Task: estimate the OFR2 result for MnP-type nickel monogermanide.
Answer: density of states within about 0.4 eV of the Fermi level 0.320 states/eV per atom

Task: estimate the HISS result for CsCl-type RuV.
Answer: density of states within about 0.4 eV of the Fermi level 1.052 states/eV per atom